Calculated properties

| compound | space group | case | functional | remark | result | measured |
|---|---|---|---|---|---|---|
| tetragonal Ti$_2$Ag | I4/mmm | ε$_{biax}$ = -1% in the (001) plane | DFT (r2SCAN) | - | density of states N(E) averaged over approximately E$_F$ ± 0.2 eV 0.641 states/eV per atom; Fermi-surface average of v$_F$ 3.658 10⁵ m/s; energy relative to the unstrained structure 1.036 meV atom⁻¹; half-trace of the in-plane stress tensor (compression negative) -0.907 GPa | - |
| WMoO6 | P4mm | at 6 GPa | HSE06@PBE | - | calculated minimum direct band gap 1.839 eV | - |
| trigonal ordered MoS$_{1.5}$Se$_{0.5}$ | P$\bar{3}$m1 | ε$_{biax}$ = +1% in the (0001) plane | GFN1-xTB (tight binding) | doubtful: it relaxed to a cell whose proportions differ from the given one's by over 8% | cell volume per atom 18.8 Å3/atom | - |
| rutile titania | P4$_2$/mnm | ε$_{biax}$ = +0.75% in the (001) plane | GW (G0W0 from PBE) | - | calculated bandgap energy 3.24 eV | unstrained TiO2 (rutile, P42/mnm): band gap 3.0 eV (direct) |
| monoclinic ZrO2 | P21/c | +2% biaxial strain in the (001) plane, other dimensions held | PET-OMat-S (machine-learned potential) | - | energy relative to the unstrained structure 13.69 meV atom⁻¹; half-trace of the in-plane stress tensor (compression negative) 8.557 GPa | - |
| rhombohedral Pb$_3$Zn$_2$S$_4$Se | R3m | - | DFT (PBE) | - | ΔE$_f$ -0.57 eV atom⁻¹ | - |
| tetragonal H$_4$ScNF$_4$ | I4/mcm | external pressure of 6 GPa | GLLB-SC | - | effective mass of electrons 0.63 mₑ | - |
| rhombohedral BaNi$_3$Mn$_4$O$_{12}$ | R$\bar{3}$ | - | PBE+U | - | largest local magnetic moment (spin contribution) 3.910 μ_B | - |
| hexagonal LuCuSn | P6$_3$mc | ε$_{biax}$ = +0.8% in the (10$\bar{1}$0) plane | PET-OMAD-S (machine-learned potential) | - | cell volume per atom 20.3 Å3/atom | - |
| Ge3Si | P63mc | - | Tersoff (force field) | - | cell volume per atom 21.9 Å3/atom | - |
| orthorhombic ordered Au$_2$Sn$_{0.5}$Si$_{0.5}$Sb$_2$ | Amm2 | - | MACE-MPA-0 (machine-learned potential) | doubtful: it relaxed to a cell whose proportions differ from the given one's by over 8% | ΔE$_f$ 0.08 eV atom⁻¹ | - |
| rhombohedral ScInO$_3$ | R$\bar{3}$ | ε$_{biax}$ = +0.5% in the (0001) plane | DFT (PBEsol) | - | static dielectric constant ε$_0$ 13.8 | - |
| FeRu | Pm-3m | +2% biaxial strain in the (001) plane | RPBE | - | total magnetic moment per atom 0.00 μB per atom | - |
| trigonal Cu$_2$SbBr | P3m1 | external pressure of 2 GPa | PBE+D3(BJ) | - | cell parameter a 3.939 Å; cell length c 19.83 Å; density 6.147 g/cm³; average distance from each atom to its closest neighbor 2.440 Å; min. Cu–1NN distance 2.361 Å; maximum first-shell bond length around copper 3.015 Å | - |
| hexagonal NbAl$_5$ | P6$_3$22 | - | DFT (PBE) | - | lowest zone-center optical phonon frequency (negative if imaginary) 119.2 cm-1 | - |
| orthorhombic PZO (PbZrO$_3$) | Amm2 | - | PET-OMat-S (machine-learned potential) | - | lowest zone-center optical phonon frequency (negative if imaginary) -66.08 cm-1 | - |
| rhombohedral NaVSe$_2$ | R$\bar{3}$m | - | optB86b-vdW | doubtful: it includes the strain energy of another functional's geometry | ΔE$_f$ -0.87 eV atom⁻¹ | - |
| trigonal BaZrP$_2$O$_8$ | P$\bar{3}$m1 | - | DFT (PBE) | doubtful: it includes the strain energy of another functional's geometry | ΔE$_f$ -2.86 eV atom⁻¹ | - |
| monoclinic ordered Ge$_{0.75}$Si$_{0.25}$O$_2$ | P2/m | ε$_{biax}$ = +1% in the (100) plane | DFT (r2SCAN) | - | hole effective mass (harmonic mean over directions) 1.322 mₑ; energy relative to the unstrained structure 2.460 meV atom⁻¹; half-trace of the in-plane stress tensor (compression negative) 4.765 GPa | - |
| ZrTi3Si4 | P21/m | +2.25% uniaxial strain along [010] | DFT (PBEsol) | doubtful: the average over energy may be far from the value at the Fermi level itself, and can even change the other way | density of states N(E) averaged over approximately E$_F$ ± 0.4 eV 0.385 states/eV per atom | - |
| 6H-silicon carbide | P6$_3$mc | - | DFT (PBE) | - | lowest zone-center optical phonon frequency (negative if imaginary) 140.5 cm-1 | - |
| tetragonal barium iron tantalate (Ba$_2$FeTaO$_6$) | P4/mmm | ferromagnetically ordered | DFT (r2SCAN) | doubtful: it includes the strain energy of another functional's geometry | ΔE$_f$ -2.85 eV atom⁻¹ | - |
| MgHgZnS3 | P3m1 | -2.4% biaxial strain in the (0001) plane | DFT (PBEsol) | - | cell volume per atom 21.7 Å3/atom | - |
| Li2SbNbO6 | R-3 | -2% uniaxial strain along [11-20] | DFT (r2SCAN) | doubtful | effective mass of electrons 0.74 mₑ | - |